{"compound": "trigonal F6 Ni1 Ru1", "space_group": "P312, No. 149", "method": "r²SCAN", "volume [Å³ per atom]": 12}
{"compound": "monoclinic Ag3 As2 O8 Sc1", "space_group": "C2/m, No. 12", "system": "biaxially strained by +2.4% in the (100) plane, cell otherwise fixed", "method": "HSE", "calculated VBM–CBM gap [eV]": 2.7}
{"compound": "rhombohedral C4 Hf3 N1 Zr2", "space_group": "R3m, No. 160", "method": "rMS-RPBEl", "N(E) within ~0.2 eV of E_F [states/eV per atom]": 0.155}
{"compound": "monoclinic Mg1 S1 Se1 Zn1", "space_group": "Pm, No. 6", "system": "(001) plane strained biaxially by -0.8%", "method": "DD-r²SCANH", "calculated min. direct gap [eV]": 3.744}
{"compound": "MgCdO2", "space_group": "Pmmn", "method": "r²SCAN", "harmonic average of the effective mass of holes over crystal directions [m₀]": 1.286}
{"compound": "rhombohedral Au1 F6 Rb1", "space_group": "R-3, No. 148", "system": "(0001) plane strained biaxially by -0.5%", "method": "SevenNet-0 (machine-learned potential)", "volume [Å³ per atom]": 18}
{"compound": "titanium aluminum carbide 312 MAX phase", "system": "applied [1-100]–[0001] shear of +3%", "method": "GGA-PBEsol", "calculated VBM–CBM gap [eV]": 0.0, "lab value": "unstrained Ti3AlC2 (MAX phase, P63/mmc): band gap = 0 eV (a metal, no gap)"}
{"compound": "trigonal Hf2 Sn2 Te10 Zr1", "space_group": "P-3m1, No. 164", "method": "rev-vdW-DF2", "N(E) within ~0.4 eV of E_F [states/eV per atom]": 0.424}